First-principles data

La2SeSPo in Cm
functional: TASK
calculated band gap: 2.63 eV

HfZrS2Te2 in Cm, monoclinic, -1% biaxial strain in the (100) plane
functional: r²SCAN+D3(BJ)-ATM+SOC
calculated band gap: 0.00 eV

SbSO3F in P21/m
functional: GW (G0W0@HSE06)
calculated band gap: 6.15 eV

In3PAsBi in Imm2, orthorhombic
functional: WC
calculated band gap: 0.00 eV

K5AuAs2 in R-3m, on the lattice of K5AuP2
functional: r2SCAN
calculated band gap: 1.50 eV

Ca2S5O in C2
functional: r2SCAN
calculated band gap: 0.85 eV

Sc2RuIn in P4/mmm, tetragonal, at 6 GPa
functional: PBEsol
calculated band gap: 0.00 eV

HP1-SiS2 in P21/c, monoclinic, at 4 GPa
functional: r²SCAN50
calculated band gap: 6.08 eV

ferroelectric LiTaO3 in R3c, +1.6% biaxial strain in the (10-10) plane
functional: LDA
calculated band gap: 3.64 eV
experimental value: unstrained LiTaO3 (R3c): band gap = 4.7 eV

Al5P3As2 in R3m, -2.4% biaxial strain in the (0001) plane
functional: HSE06
calculated band gap: 1.78 eV

Cs4Ca2MgZnAs4 in I-42m, tetragonal
functional: PBEsol
calculated band gap: 1.03 eV

PbCl2-type CaF2
functional: HSE06
calculated band gap: 10.02 eV
experimental value: CaF2 (Fm-3m): band gap = 11.8 eV (indirect)

RbAg2RhF6 in R-3, rhombohedral, +1.6% biaxial strain in the (11-20) plane
functional: HSE06
calculated band gap: 3.62 eV

RbCuTe in P63/mmc, on the lattice of KCuTe
functional: r2SCAN
calculated band gap: 1.24 eV

SiZr2TiO8 in Cmm2
functional: B3PW91
calculated band gap: 4.13 eV

Sc2PC in R-3m, rhombohedral, on the lattice of Sc2PO
functional: HSE06
calculated band gap: 0.00 eV

BaHfP2O8 in P-3m1, +0.75% biaxial strain in the (0001) plane
functional: HSE06
calculated band gap: 6.12 eV

Cs2PuBr6 in P-3m1
functional: HSE06
calculated band gap: 2.34 eV

MgLuNO in Pmma, orthorhombic
functional: r2SCAN
calculated band gap: 1.74 eV

MgHf2Zr in P4mm, tetragonal
functional: sX-LDA
calculated band gap: 0.00 eV

zinc-blende AlAs, +2.4% shear strain between [001] and [110]
functional: DSH
calculated band gap: 2.11 eV
experimental value: unstrained AlAs (zinc blende, F-43m): band gap = 2.2 eV (300 K)

Ba3Sr4O7 in Immm
functional: SCAN0
calculated band gap: 4.84 eV

Cu2InSnSb2 in R3m
functional: HISS
remark: doubtful: it relaxed to a cell whose proportions differ from the given one's by over 8%
calculated band gap: 0.00 eV

Cs2O in Fm-3m, cubic, on the lattice of Rb2O
functional: r2SCAN
calculated band gap: 2.13 eV
experimental value: unstrained Cs2O (R-3m): band gap = 2.0 eV (approximate)